First-principles data

DFT (PBEsol) run on Ta4CN [C2/m], neutral C vacancy, 36-atom cell, from the pure elements finished: defect formation enthalpy ΔH_f = 2.61 eV
MACE-MPA-0 (machine-learned potential) run on Ag1 Cu3(110) surface [P4/mmm, no. 123], 7.6 Å thick film finished: γ_surf = 1.10 J m-2
HSE06 hybrid DFT run on Ni5 Sc4 Zr1(110) surface [P4/mmm, no. 123], 6.6 Å thick film finished: density of states within about 0.2 eV of the Fermi energy = 0.500 states/eV per atom
SCAN run on rock-salt HgPo finished: density of states within about 0.4 eV of the Fermi energy = 0.564 states/eV per atom
HSE06 hybrid DFT run on C5 Ta2 Zr3(100) surface [C2/m, no. 12], 18.7 Å thick film finished: WF = 4.70 eV
PET-MAD-S 1.6 (machine-learned potential) run on Ga3 Ge2 Ir1 Sc1 Y2 [Amm2, no. 38] finished: shear modulus (VRH average) = 60.12 GPa, polycrystalline Young's modulus (Hill) = 147.7 GPa, ν_H = 0.228, aggregate compressional wave velocity V_P = 4.759 km s⁻¹, polycrystalline shear wave velocity = 2.825 km s⁻¹, Debye temperature (elastic) = 350.0 K
TASK run on Ca1 Mg8 Y3 [P3m1, no. 156], lanthanum substitutional on yttrium (LaY) (next to 3 Ca, 12 Mg and 1 Y), sublattice concentration 1/9 finished: density of states within about 0.4 eV of the Fermi energy = 0.656 states/eV per atom
DFT (PBEsol) run on delafossite CuAlO2 [R-3m], Ag substituting for Al, 1 in 16 finished: substitution energy = 8.52 eV
DFT (PBEsol) run on Mn1 Pt2 Sn4 [R3̄m, no. 166] (remark: without LO-TO splitting) finished: highest optical phonon frequency at Γ = 247 cm-1
AM05 run on H5 Mn1 Rb3 [I4/mcm, no. 140], cobalt substitutional on manganese (CoMn), sublattice concentration 1/4 (remark: not the ground state) finished: calculated largest gap near E_F = 0.961 eV, calculated electronic gap between occupied and empty levels = 0.961 eV
r2SCAN meta-GGA run on Ba1 Ir1 O3 [C2/c, no. 15], scandium substitutional on barium (ScBa) (10-fold site), sublattice concentration 1/6 finished: lattice parameter a = 5.746 Å, cell length b = 9.895 Å, unit cell dimension c = 14.09 Å, ⟨d_NN⟩ (dopant site, 10-fold coordination) = 2.551 Å, relative change in mean atomic volume = -2.367 %
DFT-LDA run on C1 Ti2 V1 [P6₃/mmc, no. 194], neutral vanadium-on-titanium antisite defect, 32-atom supercell, referenced to the pure elements (remark: doubtful: it includes the strain energy of another functional's geometry) finished: defect formation enthalpy ΔH_f = 0.22 eV
rVV10 run on Al5 Mo1 [P6₃22, no. 182], tungsten substitutional on molybdenum (WMo), sublattice concentration 1/6 finished: density of states within about 0.4 eV of the Fermi energy = 0.197 states/eV per atom
HSE06 hybrid DFT run on Al3 V5 [C2/m, no. 12] finished: density of states within about 0.4 eV of the Fermi energy = 0.510 states/eV per atom
r2SCAN-L run on Au1 In6 Pd5 [P2/m, no. 10], neutral interstitial carbon atom (Cᵢ), 24-atom supercell, referenced to the pure elements (remark: doubtful: it includes the strain energy of another functional's geometry) finished: defect formation enthalpy ΔH_f = 3.92 eV
TPSS run on Ag3 Cu1 [P4/nmm, no. 129], gold substitutional on copper (AuCu), 25% Au-doped finished: density of states within about 0.4 eV of the Fermi energy = 0.277 states/eV per atom
HSE06 hybrid DFT run on Cd4 Mg1 Se2 Te3(112̄0) surface [R3m, no. 160], 4.5 Å thick film finished: calculated smallest valence-to-conduction band gap at the same k-point = 2.877 eV
HISS run on Si2CSn [Fmm2], (100) surface, 5.5 Å film (remark: doubtful: it includes the strain energy of another functional's geometry) finished: γ_surf = 1.26 J m-2
r2SCAN meta-GGA run on NiNbO4 [C2/m], (001) surface, 12.2 Å film finished: ⟨d_NN⟩ = 1.855 Å, film thickness t from the outermost nuclear positions = 10.84 Å, smallest interatomic separation = 1.754 Å
DFT (PBEsol) run on Be1 Cd4 S1 Se4 [I4̄, no. 82] finished: atomic volume = 24.8 Å3/atom
MACE-MPA-0 (machine-learned potential) run on As3 La4 P1 Pd2 Pt2 [Imm2, no. 44] finished: shear modulus (VRH average) = 34.00 GPa, polycrystalline Young's modulus (Hill) = 91.24 GPa, highest Γ-point phonon frequency of the simulation cell = 255.7 cm-1, E_mix (ref. La₂PtPdP₂ and La₂PtPdAs₂, both P6̄m2) = 3.240 meV/atom, ν_H = 0.342, aggregate compressional wave velocity V_P = 4.035 km s⁻¹
HISS run on Hf2 N5 Nb1 Zr2 [C2, no. 5], sodium substitutional on zirconium (NaZr) (site 1 of 2), sublattice concentration 1/6 finished: density of states within about 0.4 eV of the Fermi energy = 0.194 states/eV per atom
r2SCAN meta-GGA run on K2Mn3S4 [P2/c], neutral Mn vacancy (site 2 of 2), 36-atom cell, from the pure elements (remark: not the ground state) finished: defect formation enthalpy ΔH_f = 2.24 eV
DFT (PBEsol) run on Mo3 N4 Ta2 W1(110) surface [P4mm, no. 99], 4.2 Å thick film finished: WF = 3.77 eV
HSE06 hybrid DFT run on Ga2 P1 Sb1(010) surface [Cm, no. 8], 8.2 Å thick film finished: electron affinity = 3.81 eV
PET-OMat-S (machine-learned potential) run on 4H-NbSe₂ [P6̄m2, no. 187], phosphorus substitutional on selenium (PSe) (site 1 of 4), sublattice concentration 1/24 (remark: doubtful: it includes the strain energy of another functional's geometry) finished: substitution energy = 1.33 eV
vdW-DF-cx run on CaPdIn2, (001) film, about 8 Å thick, with Sn for the outermost In finished: density of states within about 0.2 eV of the Fermi energy = 0.750 states/eV per atom
optB88-vdW run on Cu1 P1 S1 [Pnma, no. 62], tellurium substitutional on phosphorus (TeP), sublattice concentration 1/8 (remark: doubtful: it includes the strain energy of another functional's geometry) finished: substitution energy = 1.35 eV
r2SCAN+rVV10 run on Se3 Te5 W4 [P3m1, no. 156], arsenic substitutional on tellurium (AsTe) (site 3 of 5), sublattice concentration 1/15 finished: substitution energy = 0.53 eV
PET-OMAD-S (machine-learned potential) run on B1 Ga7 Ta2 W4 [C2, no. 5] (remark: doubtful: the cell and its end members may not have kept one structure) finished: E_mix (ref. TaW₂B₄ and TaW₂Ga₄, both Immm) = 195.0 meV/atom
DFT (PBEsol) run on Pt1 Si1 Zr1 [P6̄2m, no. 189] finished: bulk modulus = 197 GPa
WC run on Y2TaNbN4O2 [Pm] (remark: doubtful: it includes the strain energy of another functional's geometry) finished: heat of formation = -2.01 eV per atom